Computed values

When HfWN$_{2}$ [P$\bar{6}$m2] (ε$_{biax}$ = +1.5% in the (0001) plane) is calculated with r²SCAN, the density of electronic states g(E) within roughly 0.2 eV on either side of the Fermi level is 0.282 states/eV per atom, the average band velocity magnitude at E$_{F}$ is 2.777 10⁵ m/s, the elastic strain energy is 9.615 meV/atom and the average in-plane normal stress (+ tensile, − compressive) is 8.916 GPa. When BaCaSi4 [P2/m] is calculated with DFT-LDA, the density of electronic states g(E) within roughly 0.2 eV on either side of the Fermi level is 0.229 states/eV per atom. We ran GGA-PBEsol on IrCo2NiAl4 [Pmmm] (-2.25% biaxial strain in the (001) plane) and found that its density of electronic states g(E) within roughly 0.2 eV on either side of the Fermi level is 0.459 states/eV per atom, its spin polarisation near the Fermi level is 2.80 %, its largest local magnetic moment (spin contribution) is 0.134 Bohr magnetons, its elastic strain energy is 6.880 meV/atom and its average in-plane normal stress (+ tensile, − compressive) is -3.706 GPa. We ran PBE+D3(BJ) on SbVS4 [P3m1] and found that its density of electronic states g(E) within roughly 0.2 eV on either side of the Fermi level is 0.518 states/eV per atom, its spin polarisation near the Fermi level is 44.01 % and its largest local magnetic moment (spin contribution) is 1.159 Bohr magnetons. We ran GGA-PBE on Pt$_{2}$NiGe$_{2}$ [Amm2] (at 2.5 gigapascals) and found that its density of electronic states g(E) within roughly 0.2 eV on either side of the Fermi level is 0.420 states/eV per atom. When TiTaAl$_{4}$ [Amm2] (uniaxial [010] strain of -3%) is calculated with vdW-DF-C09, the density of electronic states g(E) within roughly 0.2 eV on either side of the Fermi level is 0.425 states/eV per atom. When TiReS$_{2}$Se$_{2}$ [P$\bar{6}$m2] (constrained to the WReS$_{2}$Se$_{2}$ lattice) is calculated with GGA-PBEsol, the density of electronic states g(E) within roughly 0.2 eV on either side of the Fermi level is 0.637 states/eV per atom and the largest local magnetic moment (spin contribution) is 0.000 Bohr magnetons. We ran GGA-PBE on Ti$_{3}$Pd$_{3}$Ga$_{2}$B [Amm2] (constrained to the Ti$_{3}$Ni$_{3}$Ga$_{2}$B lattice) and found that its density of electronic states g(E) within roughly 0.2 eV on either side of the Fermi level is 0.611 states/eV per atom.